Calculated properties

* Pb2ZrTiO6 (Pmm2), -1% biaxial strain in the (001) plane: DFT (PBEsol) cell parameter a 3.967 Å, b-axis length 7.853 Å, unit-cell edge length c 4.353 Å, ρ 7.952 g/cm3, ⟨dNN⟩ 2.027 Å, shortest Pb nearest-neighbour distance 2.470 Å